## diffusion of the Ti self-interstitial along the coincidence interface of C54 TiSi2(001) with bcc Ta(110), matched at 6:15 surface cells, rotated by 10.7°, Ta strained by 1.6% and 0.2%, with a the shortest axis and c the longest
r²SCAN results
remark: this method missed its lab check; an idealized interface; a path might leave an antisite behind
migration barrier in the easiest direction minus the bulk's, plus the segregation energy: -1.33 eV